DFT results

Compound	Symmetry	Case	Functional	Remark	Formation enthalpy [eV]
GeSi$_{5}$N$_{8}$	I$\bar{4}$	neutral interstitial oxygen atom (O$_{i}$), 28-atom supercell, referenced to the pure elements	MACE-MPA-0 (machine-learned potential)	-	2.05
In2GaAlP4	R3m	neutral P vacancy (next to 1 Ga and 3 In), 32-atom cell, from the pure elements	DFT-r2SCAN	doubtful: it includes the strain energy of another functional's geometry	2.85
trechmannite (AgAsS$_{2}$)	-	neutral silver self-interstitial (Ag$_{i}$), 24-atom supercell, referenced to the pure elements	DFT-PBE	doubtful: it includes the strain energy of another functional's geometry	1.21
Ge$_{3}$SiO$_{8}$	P2/m	neutral silicon antisite on the germanium site (Si$_{Ge}$) (site 2 of 2), 48-atom supercell, referenced to the pure elements	SevenNet-l3i5 (machine-learned potential)	-	-2.93
MgCdSSe	Pmm2	neutral Mg-on-Cd antisite, 32-atom cell, from the pure elements	DFT-PBEsol	-	-1.42
CrFeO$_{3}$	R32	neutral vacancy on the chromium sublattice (V$_{Cr}$), 40-atom supercell, referenced to the pure elements	DFT-PBEsol	-	3.38
Heusler LaCu$_{2}$In	-	neutral vacancy on the lanthanum sublattice (V$_{La}$), 32-atom supercell, referenced to the pure elements	PET-OMat-S (machine-learned potential)	-	1.17
In3GaAl2As6	P3m1	neutral Ga-on-As antisite (site 2 of 6), 36-atom cell, from the pure elements	DFT-r2SCAN	-	2.28